formula	system	theory	min. Mo-Cl distance (centre to ligand) [Å]	longest Mo–Cl distance from the central atom to a ligand [Å]	min. Mo-Br distance (centre to ligand) [Å]	longest Mo–Br distance from the central atom to a ligand [Å]	minimum Br-Mo-Br angle [deg]	largest Br–Mo–Br bond angle [deg]
gaseous MoCl2Br3	name: tribromodichloromolybdenum	ωB97X-D3(BJ)	2.168	2.267	2.396	2.411	85	135